First-principles data

At the PBEsol + dilute-defect thermodynamics level, RhSi in Pnma, #62 (Rh excess of 0.2 at.%) (remark: the same calculation in r2SCAN missed its lab check on diffusion in compounds; a lower path may exist) shows a total effective barrier to diffusion via V_Rh in the a direction at 300 °C, formation and migration included of 6.40 eV, an E_a = E_f + E_m for diffusion along [100] mediated by Rh antisite-vacancy pairs at 300 °C, effective value of 1.82 eV, an E_a = E_f + E_m for diffusion along [100] mediated by Si antisite-vacancy pairs at 300 °C, effective value of 12.13 eV, an effective activation energy for divacancy-mediated diffusion along the a axis at 300 °C (formation + migration) of 5.02 eV, a total effective diffusion barrier (formation + migration) for Rh_i along [100] at 300 °C of 3.61 eV and a total effective diffusion barrier (formation + migration) for Si_i along [100] at 300 °C of 6.04 eV.